Simulation summary

BeLa3PS4 (#215), Al atom occupying a Be lattice site, 1 of 4 replaced / PBEsol / lattice constant a: 6.102 Å / mean distance from the doped site to its 4 nearest neighbours: 2.216 Å / change in volume per atom: 1.415 %
V2RuCoSi2(100) slab (#31), 3.7 Å slab / r2SCAN (remark: doubtful: it includes the strain energy of another functional's geometry) / surface energy: 2.5 J/m²
W2Mo2Se7Te (#6), 2D form, 2L / HSEsol (remark: doubtful) / electron affinity: 3.9 eV
VInB2O6 (#148), Ti atom occupying a vanadium lattice site, 1 of 4 replaced / PBE / substitution energy: -1.6 eV
TiWO5(100) slab (#31), 9.4 Å slab / PBEsol / surface energy: 0.8 J/m²
face-centered cubic Ru, neutral N in an interstitial position, 27-atom host supercell, chemical potentials taken from the elemental phases / PBE (remark: doubtful: it includes the strain energy of another functional's geometry) / formation energy: 1.1 eV
Ti3MoN2 (#44) / MACE-MPA-0 (machine-learned potential) / lowest optical phonon at the zone centre (negative if imaginary): 141.7 cm⁻¹
InMo (#221) / optB88-vdW / volume: 19 Å³ per atom